{"formula": "KNaSnBr6 (potassium sodium tin bromide)", "sg": "P-31c", "xc": "r²SCAN+rVV10", "K 3p orbital occupancy per atom": 6.0, "K 3p-band center vs. VBM (occupied states) [eV]": -11.77, "Sn 5s orbital occupancy per atom": 1.2, "Sn 5s-band center vs. VBM (occupied states) [eV]": -7.14, "Sn 5p orbital occupancy per atom": 1.9, "Br 4p orbital occupancy per atom": 5.5}
{"formula": "AuSnIrS3 (gold tin iridium sulfide)", "sg": "Cmcm", "xc": "r²SCAN", "Au 5d orbital occupancy per atom": 9.6, "band center ε_5d − EF of occupied Au states [eV]": -3.89, "Sn 5s orbital occupancy per atom": 1.5, "band center ε_5s − EF of occupied Sn states [eV]": -6.92, "Sn 5p orbital occupancy per atom": 2.1, "Ir 5d orbital occupancy per atom": 7.5}
{"formula": "TlCdPuBr6 (thallium cadmium plutonium bromide)", "sg": "P-31c", "xc": "r²SCAN+U", "Tl 6s orbital occupancy per atom": 2.0, "Tl 6s-band center vs. VBM (occupied states) [eV]": -3.68, "Tl 6p orbital occupancy per atom": 0.7, "Cd 4d orbital occupancy per atom": 10, "Cd 4d-band center vs. VBM (occupied states) [eV]": -7.74, "Pu 6d orbital occupancy per atom": 1.8}
{"formula": "C12H21F2NO3S", "sg": "P21", "xc": "r²SCAN+rVV10", "N 2p orbital occupancy per atom": 4.0, "N 2p-band center vs. VBM (occupied states) [eV]": -4.56, "S 3p orbital occupancy per atom": 2.7, "S 3p-band center vs. VBM (occupied states) [eV]": -4.47, "F 2p orbital occupancy per atom": 5.2, "F 2p-band center vs. VBM (occupied states) [eV]": -5.54}